r2SCAN+U predicts that K₂CuV₂O₆(O₂) [Pc] has a bulk modulus of 31 GPa.
r2SCAN+rVV10 predicts that potassium trichlorostannate (KSnCl₃) [P2₁2₁2₁] has a bulk modulus of 16 GPa.